Computed values

compound, symmetry, case, functional, remark, result
Al1 Ga5 Mn6, #65, -, PET-OMat-S (machine-learned potential), -, G_Hill 68.68 GPa; Hill Young's modulus EH 167.7 GPa; VRH Poisson's ratio 0.221; longitudinal wave velocity of the polycrystalline aggregate 5.123 km s⁻¹; polycrystalline transverse sound velocity 3.066 km s⁻¹; Debye temperature (elastic) 425.7 K
cubic tin dioxide, #205, "lutetium dopant on a tin site (Lu_Sn), sublattice concentration 1/8", PBEsol, -, cell spin magnetic moment 1 μ_B; maximum site-projected spin moment 0.078 μ_B
Bi2 Ge1 Se5 Sn1, #8, "(0 1 0) facet, 11.6 Å thick layer", PBEsol, -, E_vac − E_CBM 3.89 eV
Ag1 Al3 Ni2, #123, "neutral aluminum vacancy (V_Al) (8-fold site), 24-atom cell, μi = μi(pure element)", MACE-MPA-0 (machine-learned potential), -, defect formation energy 2.41 eV
Ir1 Pt1 Zn1 Zr1, #119, "(1 0 0) facet, 6.1 Å thick layer", r2SCAN, -, electronic DOS in a window of about ±0.2 eV centered on the Fermi energy 0.815 states/eV per atom
Cd1 Cu2 O4, #227, -, PBEsol+DMFT, "doubtful: the run may have ended in a false, metastable or unconverged electronic or spin state", max. long-lived d moment (PM state) 0.685 μ_B; maximum instantaneous local moment of a d shell 1.088 μ_B; mass enhancement m*/m 2.289
Nd1 Rh1 Si3, #107, -, TASK, "doubtful: the cells may be in different spin or electronic states, so their differences needn't come from the stated change", electronic DOS in a window of about ±0.4 eV centered on the Fermi energy 0.915 states/eV per atom; near-EF spin polarization 71.95 %; maximum site-projected spin moment 3.093 μ_B
copper molybdate-III, -, "hydrogen dopant on an oxygen site (H_O) (next to 1 Mo), sublattice concentration 1/16", PBEsol, not the ground state, energy of substitution 2.10 eV
Ga1 O3 Ti1, #161, -, MACE-MPA-0 (machine-learned potential), -, mixing enthalpy with respect to R-3c Ga2O3 and R-3c Ti2O3 84.50 meV per atom
B1 Hf2 N4 Zr3, #12, -, PET-MAD-S 1.6 (machine-learned potential), -, V/N 12.5 Å³/atom
LiNbO3-type magnesium titanate, #161, "phosphorus dopant on a magnesium site (P_Mg), sublattice concentration 1/8", r2SCAN+rVV10, -, cell spin magnetic moment 1 μ_B; maximum site-projected spin moment 0.183 μ_B
As1 Ba3 Sr1, #166, "rubidium dopant on a barium site (Rb_Ba), sublattice concentration 1/21", PBEsol, -, electronic DOS in a window of about ±0.4 eV centered on the Fermi energy 1.183 states/eV per atom
Al2 O1 Y6, #225, "(1 1 1) facet, 21.8 Å thick layer", LDA, doubtful: it includes the strain energy of another functional's geometry, surface energy per unit area 1.33 J/m2
PtPdF5, C2/c, "Ir substituting for Pt, 1 in 4", r2SCAN, doubtful, cell spin magnetic moment 0.783 μ_B
Ir3 Pt1, #139, "copper dopant on a platinum site (Cu_Pt), sublattice concentration 1/8", HSE06, -, energy of substitution 0.13 eV
Cu1 Ga1 La1 Ni1, #160, "(11-20) facet, 10.5 Å thick layer", r2SCAN, -, calculated band gap Eg 0.00 eV